HSE06 predicts that Lu2BiO2 in P-3m1 has an E_form of -2.64 eV per atom.
HSEsol predicts that Rb2AlS2I in Ama2 has an E_form of -1.48 eV per atom.
r2SCAN gives BaMnRuH6 in Fdd2, #43 an E_form of -0.35 eV per atom.
r2SCAN gives RbLaF4 in I41/amd, #141 an E_form of -3.97 eV per atom.
r²SCAN+rVV10 gives ScHCl2 in Immm, #71 an E_form of -1.78 eV per atom.
PBE gives Rb2Mn3Cl12 in P-4, #81 an E_form of -1.18 eV per atom.
r²SCAN+U+rVV10 predicts that O3-cobalt(IV) oxide has an E_form of -0.81 eV per atom.
r2SCAN predicts that CrIrSbO6 in P-421m, #113 has an E_form of -1.58 eV per atom.
r2SCAN predicts that K2TcH9 in R32, #155 has an E_form of -0.26 eV per atom.
r²SCAN+U gives AgMnF3 in C2/m, #12 an E_form of -2.18 eV per atom.
r²SCAN+rVV10 gives lutetium oxide bromide in R-3m, #166 an E_form of -3.19 eV per atom.
PBE gives Ba3Al2Si2 in Immm, #71 an E_form of -0.38 eV per atom.
r²SCAN+rVV10 gives caesium tin iodide in Cmcm, #63 (NM calculation) an E_form of -1.06 eV per atom.
r2SCAN gives manganese(II) hydride in P42/mnm, #136 an E_form of 0.00 eV per atom.
r²SCAN+rVV10 predicts that Na2ZnSnSe4 in I-4 has an E_form of -0.89 eV per atom.
r2SCAN predicts that Li4HgNiO4 in R-3m has an E_form of -1.48 eV per atom.
r²SCAN+U gives Ca4MgO5 in Cm, #8 (NM calculation) an E_form of -3.15 eV per atom.
r2SCAN predicts that GdRh2GeSi in I4mm has an E_form of -1.06 eV per atom.
r2SCAN predicts that BaLa4ON4 in Imm2, #44 has an E_form of -1.75 eV per atom.
r²SCAN+D4 gives As4Se2S3 in P21/m, #11 an E_form of -0.14 eV per atom.
r2SCAN gives CaYHfB6 in P6mm, #183 an E_form of -0.64 eV per atom.
r²SCAN+rVV10 predicts that LuBiO3 in R3c, #161 has an E_form of -2.59 eV per atom.
r²SCAN+U predicts that NiRhO(PO4) in C2/c, #15 has an E_form of -1.72 eV per atom.
r2SCAN gives K2CaAu3Bi3 in P63/mcm, #193 (NM calculation) an E_form of -0.44 eV per atom.